[LDA] TiMo8 (1 0 0) surface in #12, 6.0 Å slab (remark: doubtful: it includes the strain energy of another functional's geometry): surface energy = 3.66 J/m²
[PET-OMat-S (machine-learned potential)] MnCo3Ga4 in P4/mmm, (110) surface, 5.9 Å film: surface energy = 1.39 J/m²
[PET-MAD-S 1.6 (machine-learned potential)] TaNb2Ru5 in Pbam, (100) surface, 5.4 Å film: surface energy = 3.03 J/m²
[PBEsol] FePtPdNi (1 0 0) surface in #119, 3.8 Å slab: surface energy = 2.24 J/m²
[r2SCAN] Tl2MnSnTe4 (1 0 0) surface in #121, 12.6 Å slab (remark: not the ground state): surface energy = 0.18 J/m²
[PET-MAD-S 1.6 (machine-learned potential)] Ca2PF (1 0 0) surface in #59, 9.6 Å slab: surface energy = 1.29 J/m²
[LDA] SrYSb (1 0 0) surface in #139, 9.5 Å slab (remark: doubtful: it includes the strain energy of another functional's geometry): surface energy = 0.98 J/m²
[PBEsol] BaFeCoP2 (1 0 0) surface in #119, 3.7 Å slab: surface energy = 1.53 J/m²
[PBEsol] Mg2Y6C (0 0 1) surface in #12, 11.4 Å slab: surface energy = 1.01 J/m²
[PET-MAD-S 1.6 (machine-learned potential)] HfTiGe4 in Amm2, (010) surface, 3.7 Å film: surface energy = 1.48 J/m²
[SevenNet-0 (machine-learned potential)] Y2PdAs2 in P63mc, (11-20) surface, 8.5 Å film: surface energy = 1.06 J/m²
[HSE06] BaSr2Zn4 in Immm, (100) surface, 11.0 Å film (remark: doubtful: it includes the strain energy of another functional's geometry): surface energy = 0.53 J/m²
[HISS] CaZn2Al2 (1 0 0) surface in #139, 6.1 Å slab (remark: doubtful: it includes the strain energy of another functional's geometry): surface energy = 1.15 J/m²
[PET-OMAD-S (machine-learned potential)] BaBi3 (3 1 1) surface in #221, 7.6 Å slab: surface energy = 0.44 J/m²
[r2SCAN] wurtzite magnesium sulfide (11-20) surface in #186, 18.1 Å slab: surface energy = 0.65 J/m²
[BEEF-vdW] ordered AlP0.4As0.4Sb0.2 (0 1 0) surface in #8, 4.0 Å slab (remark: doubtful: it includes the strain energy of another functional's geometry): surface energy = 0.63 J/m²